{"compound": "dissociation of adsorbed SiHCl₃ into SiCl₃* and H* on the Ru/Si-terminated (110) surface of CsCl-type RuSi at an O precoverage of 12.3 nm⁻²", "system": "0.97 nm² of surface per periodic cell", "method": "r²SCAN+rVV10//rev-vdW-DF2", "remark": "the same calculation in rev-vdW-DF2 missed its lab check on clean surfaces' barriers; the surface itself rearranges; the layer rearranges into a lower form than its reference; the layer has a lower arrangement that the search missed; the barrier may be too high, as the path starts above the reactants' lowest state; counts from the reactant's rearranged layer; the top may be too high, as its layer is in a higher form than the reactant's; the search may have missed a lower arrangement of the layer; may include a further rebuilding of the surface", "activation barrier from the adsorbed reactant [eV]": 1.56}
{"compound": "SiH(CH₃)₃* → SiH(CH₃)₂* + CH₃* on Ir(111) precovered with 11.6 F atoms/nm²", "system": "1.03 nm² of surface per periodic cell", "method": "optB88-vdW//rev-vdW-DF2", "remark": "the same calculation in rev-vdW-DF2 missed its lab check on clean surfaces' barriers; an adsorbed state may be short-lived; only an estimate, as no saddle converged", "activation barrier from the adsorbed reactant [eV]": 0.83}